Computed values

1. normal Hf-O bond near the interface of (001) monoclinic HfO2 on amorphous SiO2, 0.3 Å into the monoclinic HfO2 from interface 1, total charge 0, reaction: Hf-O + H2S → Hf-SH + H-O: HSE06 (remark: one path at one site in one model; not checked against measurements) ΔEIS vs. neutral site + H2S(g) 0.57 eV, energy of the transition state with respect to the neutral site plus free H2S 1.29 eV, final-state energy relative to the isolated neutral site and gas-phase H2S 0.74 eV
2. amorphous Al2O3 on bixbyite In2O3(001), O atom (bonded to 1 H at 0.97 Å and 2 Al at 1.83 to 1.90 Å; bonded to the added H; 1.7 Å into the amorphous Al2O3 from the interface) at W on In's site with added H (charge +4; at the interface) in a stack: PBEsol ΔSCF on HSE06 geometries (remark: atoms' shifts narrowly missed their lab check; one small model of the interface; includes a wider rearrangement of the stack; includes this model's interface dipole) core-level O 1s binding-energy shift (relative to the mean line inside the bixbyite In2O3 without the defect) 3.56 eV, initial-state part of the O 1s shift (relative to the mean line inside the bixbyite In2O3 without the defect) 1.90 eV, final-state (screening) part of the O 1s shift (relative to the mean line inside the bixbyite In2O3 without the defect) 1.66 eV
3. interstitial carbon close to the interface of nitridated SiO2 on the polar faces of 4H-SiC, 1.8 Å into the amorphous SiO2 from interface 1, the Si face, (0001), of 4H-SiC against nitrided SiO2, bonded to 1 C + 1 H at charge +2, bonded to 1 C + 2 Si at charge -2: HISS (remark: one site in one model; the defect moves or rebonds away from this site; not converged with the cell's size; the same calculation in HSE06 missed its lab check) effective U for charge state -1 0.17 eV
4. the aqueous cleavage of the Si-C bond of SiF3-CH2Cl (a cluster model of a low-k film, as made or after a plasma) by F⁻, 3 further explicit waters, etchant at 1 mol/L, associative path: ωB97M-V/SMD//B3LYP-D4 (remark: this method missed its lab check; the change with temperature is unreliable) largest free energy barrier at 80 °C measured from the reactants or any preceding minimum 116.2 kJ mol⁻¹, log₁₀(k_TST/s⁻¹) per bond (80 °C, [etchant] = 1 M) -4.3
5. surface step Zr(CH3)F3* + H* → ZrF3* + CH4* on the Al-terminated (110) surface of D0_23 ZrAl3: rev-vdW-DF2 (remark: this method puts whole depositions too far uphill) ΔrE for separately adsorbed species 0.47 eV
6. the aqueous equilibrium [Fe(C6H4O2)(H2O)4] ⇌ [Fe(C6H4O2)(OH)(H2O)2]⁻ + H2O + H⁺, ligand, in any protonation state: catecholate: ωB97M-V/SMD//B3LYP-D4 with no outer waters and a literature proton hydration energy (remark: this method missed its lab check; the method's mean absolute error on like measurements is 4.1 log units) acid dissociation exponent at 25 °C 9.8, standard Gibbs free energy change for the reaction at 25 °C 56.1 kJ mol⁻¹
7. a-Al2O3/a-In3GaZn2O8 stack, O atom (bonded to 1 S at 1.61 Å, 1 Al at 1.93 Å and 1 In at 2.35 Å; bonded to the added S; 1.8 Å into the amorphous In3GaZn2O8 from the interface) at an O vacancy with added S (charge +6; 1.1 Å into the amorphous In3GaZn2O8 from the interface) in a stack: HSE06 (remark: one small model of the interface; includes a wider rearrangement of the stack; an unsure alignment; atoms move off their sites; the passivant doesn't stay bonded at the defect) oxygen partial atomic charge (IAO scheme, ground state) -0.76 e
8. Mo [Im-3m], ordered alloy with Pb on 1 of 16 Mo sites, neutral Mo15Pb cell of symmetry Pm-3m, in tension along [100], other stresses relaxed: r²SCAN d(Mo–Mo) (most elongated Mo–Mo bond, tensile strain ε = 12.5%) 3.779 Å, d(Mo–Mo) (most elongated Mo–Mo bond, tensile strain ε = 15%) 3.891 Å, d(Mo–Mo) (most elongated Mo–Mo bond, tensile strain ε = 17.5%) 3.997 Å
9. Ti(H3SiO4)(H2O)5²⁺ (aq), octahedral, doublet, ligand bound by 1 O, protonated at O ×3; ligand, in any protonation state: silicate: ωB97M-V/SMD//B3LYP-D4 with 12 explicit outer waters total IAO charge on the outer water molecules 0.79 e
10. amorphous In-Ga-Zn oxide (In:Ga:Zn = 5:1:3), O atom (bonded to 1 In, 1 Ga and 1 Zn; to 2 In, 1 Ga and 1 Zn without the defect; 3.50 Å from the defect) at interstitial H (charge -1; as a hydroxyl; nearest metals Zn at 2.5 Å, Zn at 2.8 Å, In at 2.8 Å, In at 2.8 Å and Zn at 2.8 Å): HSE06 on r2SCAN geometries (remark: such values missed their lab check; a learned potential made the glass; it may ionize in a larger cell; metals trap two of the electrons, and in HSE06 such forms are almost never as stable as charge +1; includes a lasting rearrangement of the glass) oxygen-17 quadrupolar coupling C_Q 3.14 MHz
11. acid hydrolysis of the Si–O bond in the low-k organosilicate cluster model Si(CH3)3-OH by aqueous H3O⁺, 3 further explicit waters, etchant at 1 mol/L, direct path with no adduct: ωB97M-V/SMD//B3LYP-D4 (remark: this method missed its lab check; the change with temperature is unreliable; a lower path may exist; probably too high, as the hydronium must stay beside the bond) largest free energy barrier at 80 °C measured from the reactants or any preceding minimum 74.7 kJ mol⁻¹, log₁₀(k_TST/s⁻¹) per bond (80 °C, [etchant] = 1 M) 1.8, largest free energy barrier at 160 °C measured from the reactants or any preceding minimum 86.0 kJ mol⁻¹, log₁₀(k_TST/s⁻¹) per bond (160 °C, [etchant] = 1 M) 2.6
12. interstitial O near the interface of amorphous HfO2 on monolayer MoS2, 0.0 Å into the monolayer MoS2 from interface 2, bonded to 1 Hf + 1 S at charge 0, bonded to 1 Hf + 1 S at charge -2: HISS (remark: one site in one model; includes a wider rearrangement of the stack; not converged with the cell's size; the same calculation in HSE06 missed its lab check) ε(0/-2) − E_VBM (monolayer MoS2) 2.05 eV
13. amorphous silicon oxycarbide with 9% C and no H (modelled as Si42C10O64), reaction Si-C + HBr → Si-Br + H-C of one molecule with one Si-C bond, at one 1.85 Å bond picked as typical, with the attacked Si bonded to 3 O and 1 C, and the leaving C to 4 Si at angles of 106°, 114° and 122° to the bond: r2SCAN on r2SCAN+rVV10 geometries (remark: barely checked against measurements; the glass is a bond-switching model; probably about 0.2 eV too low, to judge by coupled cluster on molecules; the highest of 3 saddles; a higher saddle may lie on the way; the search may have missed a lower form) transition-state energy relative to the gas-phase molecule and pristine glass 2.89 eV, ETS − E(lowest state of the molecule beside the bond) 3.03 eV
14. C [No. 227], N_C-Al_C, charge -2, Cs symmetry: RPBE at r2SCAN's lattice average N–C bond length (2 bonds of the defect N, 96-site supercell, single k-point) 1.357 Å
15. the reaction Ru(hfac)2(CO)2* → Ru(hfac)(CO)2* + hfac* on Ru(0001) precovered with 3.8 NH per nm², 1.59 nm² cell, hfac: hexafluoroacetylacetonate: harmonic transition-state theory on r2SCAN+rVV10//rev-vdW-DF2 (remark: the same calculation in rev-vdW-DF2 missed its lab check on clean surfaces' barriers; any barrier to entering the layer is left out; DFT didn't follow the whole path; may be too fast, as any rise to the separated fragments isn't counted) base-10 logarithm of the reaction probability per incident gas molecule at 300 °C, if not blocked by the layer 0.0
16. α-cristobalite SiO2(101) surface with 4.9 single silanol groups per nm², band of the Si-O stretch of OH bonded to Si (mixed with the bend of OH bonded to Si; motion of the slab's own bonds; the higher in wavenumber of 2 such; 2 modes per cell) at the reacting site after the step O-SiMe3* + AlMe2(OiPr) → O-AlMe(OiPr)* + SiMe4 (earlier: SiMe3(NMe2) binds at O-H and loses NMe2 as HNMe2), 1.6 nm² cell: rev-vdW-DF2 (remark: such values missed their lab check in r2SCAN+rVV10; the product may have lower forms) intensity-weighted ⟨ν̃_harm⟩ 972 1/cm
17. S-substituted MgO(100) (0.7 O per nm² replaced, starting from the bare surface), reaction O(surface) + H2S(g) → S(surface) + H2O(g), 1.41 nm² cell: rev-vdW-DF2//r2SCAN+rVV10 (remark: not checked against measurements) mean reaction energy between zero coverage and this coverage 0.29 eV
18. monoclinic ZrO2 [No. 14], N_O-F_O, charge +1, spin 1/2, on the O site with 3 Zr at a mean 2.09 Å and the O site with 3 Zr at a mean 2.09 Å, about C1 symmetry, nucleus: O with 3 Zr at 2.04 to 2.18 Å, 2.73 Å from the atom with the most spin: HSE06 (remark: this charge is never the stable one) ¹⁷O HFC principal value Aii (lowest in magnitude) -7.89 MHz, ¹⁷O A-tensor eigenvalue of intermediate magnitude -8.19 MHz, ¹⁷O principal hyperfine coupling constant (largest in magnitude) -27.0 MHz, core spin-polarisation contribution to A_iso(¹⁷O) 5.10 MHz
19. (OH + H)/Si(100)-(2×1) with one pair on every dimer and all pairs oriented alike along the row, band of the C-C stretch of CH3 bonded to C (mixed with the N-C stretch of CH2 bonded to C and N; the lower in wavenumber of 2 such; one mode per cell) at the reacting site after the step O-H* + Hf(NEtMe)4 → O-Hf(NEtMe)3* + HNEtMe, 1.2 nm² cell: PBEsol (remark: the product may have lower forms) harmonic frequency 875 1/cm
20. ordered Mg0.5Zn0.5O [No. 26], point defect Mo_i, an ordered alloy: r²SCAN (remark: the spin is unsure; a lower state may be missing; this charge state isn't settled) on-site magnetic moment of Mo in the +5 charge state, integrated over the PAW sphere 0.83 μB, on-site magnetic moment of Mo in the +3 charge state, integrated over the PAW sphere 0.92 μB, on-site magnetic moment of Mo in the +2 charge state, integrated over the PAW sphere 1.62 μB
21. Mg diffusion along the Ir(111)/O-terminated α-quartz SiO2(0001) coincidence interface, matched at 13:4 surface cells, rotated by 13.9°, SiO2 strained by -0.4% and -0.4%: PBEsol (remark: the same calculation in r2SCAN missed its lab check; an idealized interface; may depend on the cell's width; metastable, as the host can rebuild around the defect; the defect probably lies lower away from the interface) E_segr vs the solute in its ground-state site in bulk Ir (<0 = bound) -2.93 eV
22. an extra Co atom in amorphous HfAl2O5, charge +3, Fermi level at mid-gap, mean over cells' lowest sites: r²SCAN (remark: not checked against measurements; a learned potential made the glass) dissolution energy relative to bulk Co 2.11 eV, insertion energy relative to an isolated Co atom -2.52 eV
23. clean (111) surface of aluminum, surface Al atom (bonded to 8 Al, and to C of the adsorbate; 0.3 Å above the adsorbate-free surface's top heavy atom) beside intact adsorbed hexafluorobutadiene, coverage 0.91 per nm²: RPBE ΔSCF on r2SCAN+rVV10 geometries (remark: its lab check passed, but had no case like this; at best metastable, as a reacted form is lower) Al 2p3/2 core-level binding energy relative to EF (calibrated against one experimental peak) 72.59 eV, binding energy offset of the aluminum 2p3/2 photoemission peak from the substrate's own peak -0.06 eV
24. HfZrO4 [P-1], In on Zr's site, an ordered alloy: DD-RSH-CAM (remark: a further charge may be stable; this method missed its lab check) most positive stable charge 1 e
25. amorphous indium gallium zinc oxide with an atomic ratio of In:Ga:Zn = 1:3:6, O atom (bonded to 1 In and 3 Zn; to 1 In, 1 Ga and 2 Zn without the defect; 3.96 Å from the defect) at an O vacancy (charge +2; the missing O was bonded to 1 Ga and 2 Zn; nearest metals Zn at 2.3 Å, Zn at 2.4 Å, Zn at 2.9 Å, Ga at 3.0 Å and Ga at 3.1 Å): r²SCAN (remark: such values missed their lab check; a learned potential made the glass; includes a lasting rearrangement of the glass) oxygen-17 quadrupolar coupling C_Q 1.02 MHz, quadrupolar asymmetry parameter ηQ 0.77
26. bulk solid CaF2 [Fm-3m], etch reaction CaF2(s) + 2 CH3OH(g) → Ca(OCH3)2(g) + 2 HF(g): HSE06-D3(BJ)//r2SCAN+rVV10 (remark: only r2SCAN+rVV10 has a lab check's verdict) energy change of the overall reaction per etched atom 5.84 eV
27. amorphous Ga-Zn mixed oxide with a molar Ga-to-Zn ratio of 1:1, Zn atom (neighbours O at 2.00, 2.01 and 2.03 Å; H at 1.62 Å; nearest metal Ga at 2.77 Å; 1.59 Å from the defect) at an O vacancy holding one H (charge 0; as H on metal; the missing O was bonded to 1 Ga and 2 Zn; nearest metals Zn at 1.6 Å, Ga at 1.9 Å, Zn at 1.9 Å, Ga at 3.3 Å and Ga at 3.4 Å): LAK on r2SCAN geometries (remark: not checked against measurements; a learned potential made the glass; the isotropic part lacks core polarization; this form is never the stable one in HSE06) isotropic HFCC of ⁶⁷Zn -27.5 MHz, ⁶⁷Zn HFC tensor principal value of least magnitude -17.3 MHz, intermediate-magnitude principal value of the ⁶⁷Zn hyperfine tensor -29.1 MHz, largest-magnitude principal value of the ⁶⁷Zn hyperfine tensor -36.2 MHz
28. N1 Ta2 [No. 164], freestanding [0001]-oriented nanowire, 0.79 nm in diameter,, 18 atoms per repeat, as Ta12N6: r²SCAN (remark: magnetic here, unlike the bulk, perhaps spuriously) Fermi-level DOS per atom 0.328 states/(eV atom)
29. the reaction Ru(Me-amd)2(CO)2* → Ru(CH3NC(CH3)NCH2)(Me-amd)(CO)2* + H* on Al-terminated RuAl(100) precovered with 1.9 Me-amd per nm², 1.61 nm² cell, Me-amd: N,N'-dimethylacetamidinate: RPBE//rev-vdW-DF2 (remark: it binds differently on the clean surface) transition-state energy relative to that on the clean surface, both referenced to the gas phase 1.20 eV
30. InGaZnO4 (amorphous, quench rate = 270 K/ps), O atom (neighbours Ga at 1.81 Å (which has 4 O), In at 2.07 Å (5 O), In at 2.14 Å (4 O); 4.47 Å from the defect) at an O vacancy holding one H (charge 0; as H on metal; the missing O was bonded to 2 In and 1 Zn; nearest metals In at 2.0 Å, Zn at 2.1 Å, In at 2.6 Å, Ga at 3.2 Å and Ga at 3.3 Å): HSE06 on r2SCAN geometries (remark: not checked against measurements; a learned potential made the glass; it may ionize in a larger cell; this form is never the stable one in HSE06) ¹⁷O isotropic hyperfine coupling constant -71.5 MHz, principal ¹⁷O HFCC (smallest in magnitude) -64.1 MHz, ¹⁷O hyperfine tensor eigenvalue of second-largest magnitude -64.4 MHz, largest-magnitude ¹⁷O A-tensor principal component -86.0 MHz
31. Nb1 Si2 [No. 180], point defect Be_Si: PBEsol on r2SCAN geometries (remark: not checked against measurements) Be impurity formation energy, referenced to bulk Be and bulk Si 0.97 eV
32. amorphous In-Ga-Zn oxide (In:Ga:Zn = 4:1:1), O atom (neighbours In at 2.19 Å (which has 5 O), In at 2.25 Å (5 O), In at 2.29 Å (5 O), In at 2.32 Å (6 O); 1.68 Å from the defect) at an O vacancy (charge +2; the missing O was bonded to 4 In; nearest metals In at 2.0 Å, In at 2.3 Å, In at 2.5 Å, In at 2.6 Å and In at 3.1 Å): r²SCAN (remark: such values missed their lab check; a learned potential made the glass; includes a lasting rearrangement of the glass) oxygen-17 quadrupolar coupling C_Q -0.98 MHz, quadrupolar asymmetry parameter ηQ 0.62